1. InGa₅Sb₆ in R3, no. 146, -2% (0001) biaxial strain: r²SCAN ε⊥ (normal to the (0001) plane) 0.768 %
2. hexagonal Pd₂Ge in P6̄2m, no. 189, -3% (0001) biaxial strain: r²SCAN ε⊥ (normal to the (0001) plane) 5.194 %